Simulation summary

In2Bi2SSeTe4 [No. 8] was studied in r2SCAN+D3(BJ), where its hole eff. mass (directional harmonic avg.) equals 0.476 m_0 and its E$_{mix}$ (ref. In$_4$SSeTe$_4$ and Bi$_4$SSeTe$_4$, both Cm) equals 13.21 meV atom⁻¹. Neutral Sb$_\text{As}$ (site 2 of 2) in In$_8$PAs$_6$Sb [Fmm2] (supercell size: 32 atoms, reference: pure elements) was studied in PET-MAD-S 1.6 (machine-learned potential), where its formation enthalpy equals 0.45 eV.